DFT results

Co$_2$FeRh$_9$ (P4/mmm) / r2SCAN / mean Bader charge (Fe) 0.79 e / mean Bader charge (Co) 0.52 e / mean Bader charge (Rh) -0.20 e